Computed values

r2SCAN+rVV10 gives the reaction O-H* + MoO2Cl2 → O-MoO2Cl* + HCl (first ligand exchange) on Si(111), with one OH on each top Si atom (1.15 nm² simulation cell) (remark: not checked against measurements) an adsorption energy before reaction (negative if bound) of -0.97 eV, an overall reaction energy, from separated reactants to separated products of -0.39 eV, a reaction energy from separated reactants to adsorbed products, before desorption of -0.77 eV and an E$_{des}$ (product) of 0.37 eV.
HSE06-D3(BJ)//r2SCAN+rVV10 gives the reaction SiH4(g) → SiH3* + H* (dissociative adsorption; SiH3 goes to the C atom and H to the Si atom) at two bonded surface atoms (bare Si and bare C) on otherwise H-covered 4H-SiC(11$\bar{2}$0) (1.07 nm² simulation cell) (remark: not checked against measurements) an adsorption energy before reaction (negative if bound) of -0.53 eV and an E$_{rxn}$ (product vs. separated reactants) of -2.98 eV.
HSE06-D3(BJ)//r2SCAN+rVV10 gives the etch step (*O)SiF3 + HCl(g) → *OH + SiClF3(g) (HCl breaking the last Si-O back bond; once the site has reacted with 1 HF) on amorphous SiO2 with 4.1 OH per nm² (at a site where one Si atom starts bonded to F at 1.56, F at 1.57, F at 1.57, O at 1.59 Å, 1.45 nm² cell) (remark: not checked against measurements; one patch of a glass that a learned potential made; one site of one small amorphous model; the surface is metastable, as it has a lower form) an adsorption energy before reaction (negative if bound) of -0.34 eV, a net reaction energy including product desorption, relative to the separated reactants of 0.42 eV, a lowest reaction energy found among the sites, separated reactants to separated products of 0.37 eV, a reaction energy from the separated reactants to the adsorbed products, before desorption of 0.03 eV and a reaction energy of the product desorption step of 0.39 eV.
ωB97M-V//r2SCAN+rVV10 predicts that the reaction O-AlMe(OiPr)* + H2O → O-Al(OH)(OiPr)* + CH4 (co-reactant's ligand exchange; following O-H* + AlMe2(OiPr) → O-AlMe(OiPr)* + CH4; the grafted Al is bonded to one O and one OH of the surface) on hydroxylated α-Al$_2$O$_3$(0001) surface (15.3 bridging OH nm⁻²) (1.37 nm² simulation cell) (remark: not checked against measurements) has an adsorption energy before reaction (negative if bound) of -0.78 eV, an overall reaction energy, from separated reactants to separated products of -1.50 eV, a reaction energy from separated reactants to adsorbed products, before desorption of -1.75 eV and an E$_{des}$ (product) of 0.24 eV.
rev-vdW-DF2//r2SCAN+rVV10 gives the reaction PH3(g) → PH2* + H* (dissociative adsorption) at the two atoms of one dimer (bare Ge and bare Ge) on clean Si(001)-2×1, with its top two layers of Ge (2.36 nm² cell) (remark: not checked against measurements) an adsorption energy before reaction (negative if bound) of -0.85 eV and an E$_{rxn}$ (product vs. separated reactants) of -1.19 eV.
ωB97M-V//r2SCAN+rVV10 predicts that the reaction O-Hf(NMe2)3* + H2O → O-Hf(NMe2)2(OH)* + HNMe2 (co-reactant's ligand exchange; following O-H* + Hf(NMe2)4 → O-Hf(NMe2)3* + HNMe2; the grafted Hf is bonded to two O of the surface) on m-HfO$_2$($\bar{1}$11) surface with mixed hydroxylation, 2.3 bridging and 2.3 terminal OH per nm² (1.31 nm² simulation cell) (remark: not checked against measurements) has an adsorption energy before reaction (negative if bound) of -1.34 eV, an overall reaction energy, from separated reactants to separated products of -0.69 eV, a reaction energy from separated reactants to adsorbed products, before desorption of -0.94 eV and an E$_{des}$ (product) of 0.24 eV.
HSE06-D3(BJ)//r2SCAN+rVV10 predicts that the reaction SiH4(g) + H* → SiH3* + H2(g) (exchange with a surface group; the molecule's Si atom gives one of its own H atoms to the leaving group, and takes the surface's) at a surface Ge atom on (110) face of germanium capped with hydrogen atoms (1.36 nm² simulation cell) (remark: not checked against measurements) has an adsorption energy before reaction (negative if bound) of -0.20 eV, an overall reaction energy, from separated reactants to separated products of -0.33 eV, a reaction energy from separated reactants to adsorbed products, before desorption of -0.39 eV and an E$_{des}$ (product) of 0.06 eV.
RPBE//r2SCAN+rVV10 gives the reaction N-Hf(NEtMe)3* + NH3 → N-Hf(NH2)(NEtMe)2* + HNEtMe (co-reactant's ligand exchange; following N-H* + Hf(NEtMe)4 → N-Hf(NEtMe)3* + HNEtMe; the grafted Hf is bonded to one NH and one NH2 of the surface) on β-Si$_3$N$_4$(0001) with mixed NH$_2$ (6.0 per nm²) and NH (6.0 per nm²) termination (1.50 nm² simulation cell) (remark: not checked against measurements) an adsorption energy before reaction (negative if bound) of -0.41 eV, an overall reaction energy, from separated reactants to separated products of -0.67 eV, an overall reaction energy at the best site found, separated reactants to separated products of -0.57 eV, a reaction energy from separated reactants to adsorbed products, before desorption of 0.52 eV and an E$_{des}$ (product) of -1.19 eV.